Computed values

PBEsol gives In substituting for Al (next to 4 Al and 8 Ta) in Ta5Al3 in Cmmm (1 in 12) a density of states within about 0.4 eV of the Fermi level of 0.599 states/eV per atom.

GAM predicts that ZrNbTa2Ge2 in P4mm has a density of states within about 0.4 eV of the Fermi level of 0.487 states/eV per atom.

PBEsol predicts that PdAu4InSn2 in Pm has a density of states within about 0.4 eV of the Fermi level of 0.330 states/eV per atom.

PBEsol gives a Sc atom occupying a vanadium lattice site in TaV2 Laves phase in Fd-3m, No. 227 (1 in every 16 substituted) a density of states within about 0.4 eV of the Fermi level of 1.275 states/eV per atom.

r2SCAN predicts that a Zr atom occupying a U lattice site in uranium arsenide in Fm-3m, No. 225 (1 in every 16 substituted) has a density of states within about 0.4 eV of the Fermi level of 1.228 states/eV per atom, a spin polarisation near the Fermi level of 74.04 %, a net spin moment of the cell of 41.32 μB and a largest spin moment on one atom of 2.483 μB.

PBEsol gives a neutral N interstitial in Ta2W3Mo2 in C2/m (28-atom cell) a density of states within about 0.4 eV of the Fermi level of 0.524 states/eV per atom.

r2SCAN predicts that an As atom occupying a S lattice site in PtRh2S4 in I4_1/amd, No. 141 (1 in every 16 substituted) has a density of states within about 0.4 eV of the Fermi level of 0.498 states/eV per atom.

HSEsol gives a Si atom occupying a Ge lattice site (next to 3 Ge, 2 Ni, 2 Pd and 2 Zr) in Zr2PdNiGe4 in Pm, No. 6 (1 in every 16 substituted) a density of states within about 0.4 eV of the Fermi level of 0.255 states/eV per atom.

v2-sregTM predicts that Sr2Rh3PdGe4 in P-4m2, No. 115 has a density of states within about 0.4 eV of the Fermi level of 0.620 states/eV per atom.

LDA gives a substitutional Y atom in tungsten (1 in every 32 substituted) a density of states within about 0.4 eV of the Fermi level of 0.459 states/eV per atom.

HISS gives GdNi4In in F-43m, No. 216 a density of states within about 0.4 eV of the Fermi level of 0.393 states/eV per atom, a spin polarisation near the Fermi level of -10.41 % and a largest spin moment on one atom of 6.974 μB.

MS-PBEl predicts that a neutral missing Mo atom in BaMo6Te8 in R-3, No. 148 (30-atom supercell) (remark: doubtful: the average over energy may be far from the value at the Fermi level itself, and can even change the other way) has a density of states within about 0.4 eV of the Fermi level of 0.371 states/eV per atom.